{"compound": "Ru(CH2CHCHCH)* → Ru* + CH2CHCHCH* on the Ru(10-15) surface", "method": "rev-vdW-DF2", "remark": "this method missed its lab check", "activation barrier from the adsorbed reactant [eV]": 0.47}
{"compound": "bond scission of adsorbed CH3CH2CH2 that gives CH3CH2CH* and H* on molybdenum (110)", "method": "RPBE//rev-vdW-DF2", "activation barrier from the adsorbed reactant [eV]": 0.66}
{"compound": "CH3CHCH2* dissociation to CH2CHCH2* + H* on CO/Rh(111) with 9.9 CO species/nm²", "system": "A = 1.01 nm²", "method": "RPBE//rev-vdW-DF2", "remark": "the reactant is unbound in this method, so this means little", "activation barrier from the adsorbed reactant [eV]": 0.44}